Simulation summary

At the r²SCAN+rVV10 level, the band of the bend of OH bonded to Si (the higher in wavenumber of 2 such; one mode per cell) at the reacting site after the step O-H* + O-Hf(OH)3* → (O)2Hf(OH)2* + H2O (earlier: HfCl4 binds at O-H and loses Cl as HCl, then H2O replaces the grafted group's Cl with OH, releasing HCl (three times)) on SiO2 (amorphous, surface OH: 4.1 nm⁻²) (1.5 nm² supercell) (remark: such values missed their lab check in r2SCAN+rVV10; one small patch, and a learned potential made the glass; the product may have lower forms) shows a harmonic vibrational wavenumber ν̃ of 1130 cm^-1 and a harmonic band position after H → D exchange of 828 cm^-1. According to rev-vdW-DF2, the band of the rock of CH3 bonded to Si (the highest in wavenumber of 3 such; 3 modes per cell) at the reacting site after the step O-H* + SiMe3(NMe2) → O-SiMe3* + HNMe2 on amorphous HfO2 with 6.7 OH per nm² (1.2 nm² cell) (remark: such values missed their lab check in r2SCAN+rVV10; one small patch, and a learned potential made the glass; the product may have lower forms) has an intensity-weighted mean harmonic frequency of 826 cm^-1. At the r2SCAN level, the Li_i-B_Ga complex in wurtzite GaN (charge +1, Cs symmetry, local vibrational mode: the 2nd highest of 9) (remark: may lie within the host's longitudinal optical band) shows an ω_harm of 775 cm^-1, an ω_harm (⁶Li substituted for ⁷Li at the defect Li) of 798 cm^-1, a harmonic LVM frequency for ¹⁰B instead of ¹¹B at the defect B site of 778 cm^-1 and a harmonic frequency ω with nitrogen-15 substituted for one nitrogen-14 atom at a distance of 1.79 Å from the defect's boron of 767 cm^-1. According to rev-vdW-DF2, the band of the C-H stretch of CH bonded to two C and Co (the higher in wavenumber of 2 such; 3 modes per cell) at the reacting site after the step CoCp(CO)2 → Co(C5H5)(CO)* + CO* on bare molybdenum (110) substrate (1.1 nm² supercell) (remark: such values missed their lab check in r2SCAN+rVV10; the product may have lower forms) has an intensity-weighted mean harmonic frequency of 3149 cm^-1.